DFT results

Q: What does rev-vdW-DF2 give for Co(CH2CHCH2)(CO)3 adsorbed on Co/Si-terminated CoSi(100) precovered with 2.6 CH2CHCH2 per nm² (1.56 nm² cell)?
A: The shortest Co-Si distance (adsorbate Co, surface Si) is 2.19 Å, the shortest bond from adsorbate Co to surface Co is 2.62 Å, the shortest C-Co distance (adsorbate C, surface Co) is 1.81 Å, the shortest C-Si distance (adsorbate C, surface Si) is 2.39 Å, the shortest O-Si distance (adsorbate O, surface Si) is 1.85 Å and the longest cobalt-carbon bond length in the adsorbate is 2.18 Å.